First-principles data

Calculations on the intermediate state in Ga-P bond cleavage by HF(aq) in GaP modeled as the cluster Ga(OH)<sub>2</sub>(H<sub>2</sub>O)-PH<sub>2</sub> (3 further explicit waters, etchant at 1 mol/L, direct path with no adduct; at this point: with the bond whole and no new group other than water on the metal) with B3LYP-D4/C-PCM yield an interatomic distance r(Ga-P) for the bond to the departing group of 2.639 Å.